Within r2SCAN-D4//ωB97X-D3(BJ), the gas-phase dissociative ionization e⁻ + GeHMe → GeH⁺ + CH3 + 2 e⁻ (remark: not checked against measurements) is found to have a thermochemical threshold at 0 K of 10.50 eV. Within B2GP-PLYP-D3(BJ)//ωB97X-D3(BJ), the ionizing collision of an electron with a free MoCl$_{2}$Br molecule producing MoCl$_{2}$ + Br⁺ + 2e (remark: not checked against measurements) is found to have a thermochemical threshold at 0 K of 15.10 eV. Within PBE0-D3(BJ)//ωB97X-D3(BJ), dissociative electron ionisation of isolated Ir(CO)$_{3}$(NO) (products: Ir(CO)$_{3}$, NO⁺, 2 e⁻) (remark: not checked against measurements) is found to have a thermochemical threshold at 0 K of 11.61 eV. Within B2GP-PLYP-D3(BJ)//ωB97X-D3(BJ), the gas-phase dissociative electron attachment e⁻ + Mo(CO)(CNMe) → Mo(CO)⁻ + CNMe (CNMe: methyl isocyanide) (remark: not checked against measurements; a ground state's spin is unsure) is found to have a thermochemical threshold at 0 K of 1.35 eV. Within PBE0-D3(BJ)//ωB97X-D3(BJ), the gas-phase ion-pair formation e⁻ + WOBr4 → WBr4⁺ + O⁻ + e⁻ (remark: not checked against measurements) is found to have a thermochemical threshold at 0 K of 12.17 eV. the GaCl⁺ + Cl + 2e⁻ channel in electron ionization of gaseous GaCl$_{2}$ was studied in r2SCAN-D4//ωB97X-D3(BJ) (remark: not checked against measurements), where its thermochemical threshold at 0 K equals 12.07 eV. the gas-phase dissociative ionization e⁻ + HfCl4(AsH3) → HfCl3(AsH3)⁺ + Cl + 2 e⁻ was studied in ωB97M-V//ωB97X-D3(BJ) (remark: not checked against measurements), where its thermochemical threshold at 0 K equals 11.25 eV. Within r2SCAN-D4//ωB97X-D3(BJ), the gas-phase dissociative ionization e⁻ + Fe(CO)(NO)2 → Fe(CO)(NO) + NO⁺ + 2 e⁻ (remark: not checked against measurements) is found to have a thermochemical threshold at 0 K of 12.14 eV. the Fe(CO)⁺ + Cl + 2e⁻ channel in electron ionization of gaseous FeCl(CO) was studied in B2GP-PLYP-D3(BJ)//ωB97X-D3(BJ) (remark: not checked against measurements; spin-contaminated), where its thermochemical threshold at 0 K equals 11.00 eV. the gas-phase dissociative ionization e⁻ + ZrCpCl → ZrCp + Cl⁺ + 2 e⁻ was studied in B2GP-PLYP-D3(BJ)//ωB97X-D3(BJ) (remark: not checked against measurements; a ground state's spin is unsure), where its thermochemical threshold at 0 K equals 18.63 eV. Within r2SCAN-D4//ωB97X-D3(BJ), the ReO(OH)⁺ + O + 2e⁻ channel in electron ionization of gaseous ReO$_{2}$(OH) (remark: not checked against measurements) is found to have a thermochemical threshold at 0 K of 15.46 eV. the gas-phase ion-pair formation e⁻ + GeF4(NCMe) → GeF3(NCMe)⁺ + F⁻ + e⁻ (NCMe: acetonitrile) was studied in PBE0-D3(BJ)//ωB97X-D3(BJ) (remark: not checked against measurements), where its thermochemical threshold at 0 K equals 8.60 eV. the gas-phase dissociative ionization e⁻ + AlEtCl2 → AlCl2 + C2H5⁺ + 2 e⁻ was studied in r2SCAN-D4//ωB97X-D3(BJ) (remark: not checked against measurements), where its thermochemical threshold at 0 K equals 11.31 eV. the gas-phase dissociative electron attachment e⁻ + InMe2(OCH2CF3) → InMe(OCH2CF3)⁻ + CH3 was studied in PBE0-D3(BJ)//ωB97X-D3(BJ) (remark: not checked against measurements), where its thermochemical threshold at 0 K equals 0.58 eV. Within r2SCAN-D4//ωB97X-D3(BJ), the gas-phase dissociative electron attachment e⁻ + ZrCp(NH2)2 → Zr(NH2)2⁻ + Cp (remark: not checked against measurements) is found to have a thermochemical threshold at 0 K of 4.02 eV. the gas-phase ion-pair formation e⁻ + N2O → N2⁺ + O⁻ + e⁻ (parent molecule: nitrous oxide) was studied in ωB97M-V//ωB97X-D3(BJ) (remark: not checked against measurements; unsure, as CCSD(T) disagrees), where its thermochemical threshold at 0 K equals 16.11 eV.